Task: estimate the PET-OMat-S (machine-learned potential) result for YZrIr2Al (space group I-4m2, no. 119) ([001] axis strained uniaxially by +2.4%).
Answer: energy difference ΔE with respect to the unstrained lattice 4.746 meV per atom and uniaxial tensile stress (negative in compression) 3.260 GPa

Q: What does DFT (PBEsol) give for Sr2IrH5 (space group I4mm, no. 107) ([001] axis strained uniaxially by +2.4%)?
A: The energy difference ΔE with respect to the unstrained lattice is 1.735 meV per atom and the uniaxial tensile stress (negative in compression) is 1.970 GPa.

Q: What does DFT-LDA give for Sn3S4Se2 (space group C2/m) (-3% uniaxial strain along [010])?
A: The energy difference ΔE with respect to the unstrained lattice is 7.870 meV per atom and the uniaxial tensile stress (negative in compression) is -3.797 GPa.

Q: What does MACE-MPA-0 (machine-learned potential) give for InAl3N3As (space group R3m) (-0.75% biaxial strain in the (0001) plane)?
A: The energy difference ΔE with respect to the unstrained lattice is 1.148 meV per atom and the mean in-plane stress σ∥ (positive = tensile) is -1.706 GPa.

Q: What does rigid-ion Morse (force field) give for LiNbO3-type MgTiO3 (under uniaxial strain of +2% in the [11-20] direction, other dimensions fixed)?
A: The energy difference ΔE with respect to the unstrained lattice is 4.246 meV per atom and the uniaxial tensile stress (negative in compression) is 6.481 GPa.

Q: What does DFT (r2SCAN) give for LaTaO4 (space group Cmc2_1, no. 36) (biaxial ε∥ = +3%, (100) plane)?
A: The energy difference ΔE with respect to the unstrained lattice is 16.16 meV per atom and the mean in-plane stress σ∥ (positive = tensile) is 6.005 GPa.

Task: estimate the DFT (r2SCAN) result for Al2BP3 (space group I-4m2, no. 119) (shear strain of +2.25% between the [001] and [110] directions).
Answer: energy difference ΔE with respect to the unstrained lattice 2.146 meV per atom and stress in shear 1.758 GPa

Q: What does MS0 give for Al5As2Sb3 (space group I-4m2) (-2% biaxial strain in the (001) plane)?
A: The energy difference ΔE with respect to the unstrained lattice is 7.166 meV per atom and the mean in-plane stress σ∥ (positive = tensile) is -2.157 GPa.

Task: estimate the PET-OMAD-S (machine-learned potential) result for BaSb2O6 (space group P4/mmm, no. 123) (biaxial ε∥ = +2%, (001) plane).
Answer: energy difference ΔE with respect to the unstrained lattice 10.33 meV per atom and mean in-plane stress σ∥ (positive = tensile) 5.564 GPa

Q: What does rigid-ion Morse (force field) give for BaMg2O3 (space group Immm, no. 71) (-2.25% equibiaxial strain in (010), other strain components zero)?
A: The energy difference ΔE with respect to the unstrained lattice is 11.18 meV per atom and the mean in-plane stress σ∥ (positive = tensile) is -6.377 GPa.

Q: What does PET-OMat-S (machine-learned potential) give for AgAuSn8 (space group C222, no. 21) (+2% equibiaxial strain in (100), other strain components zero)?
A: The energy difference ΔE with respect to the unstrained lattice is 6.726 meV per atom and the mean in-plane stress σ∥ (positive = tensile) is 1.892 GPa.

Task: estimate the DFT (r2SCAN) result for Al3As2Sb (space group I-4m2) (-1.5% biaxial strain in the (001) plane).
Answer: energy difference ΔE with respect to the unstrained lattice 3.887 meV per atom and mean in-plane stress σ∥ (positive = tensile) -1.690 GPa

Task: estimate the r²SCAN+D4 result for cristobalite-type PNO (space group I2_12_12_1, no. 24) ([100] axis strained uniaxially by +0.8%).
Answer: energy difference ΔE with respect to the unstrained lattice 0.250 meV per atom and uniaxial tensile stress (negative in compression) 0.818 GPa

Task: estimate the PET-OMat-S (machine-learned potential) result for CrVO4-type InVO4 (shear strain of +1.5% between the [010] and [001] directions).
Answer: energy difference ΔE with respect to the unstrained lattice 0.457 meV per atom and stress in shear 0.661 GPa

Task: estimate the PET-OMat-S (machine-learned potential) result for rock-salt SnTe (space group Fm-3m, no. 225) (biaxial ε∥ = -1%, (111) plane).
Answer: energy difference ΔE with respect to the unstrained lattice 0.849 meV per atom and mean in-plane stress σ∥ (positive = tensile) -0.443 GPa

Task: estimate the DFT (r2SCAN) result for BaY2O4 (space group Fd-3m, no. 227) (biaxial ε∥ = +2.25%, (110) plane).
Answer: energy difference ΔE with respect to the unstrained lattice 9.002 meV per atom and mean in-plane stress σ∥ (positive = tensile) 3.817 GPa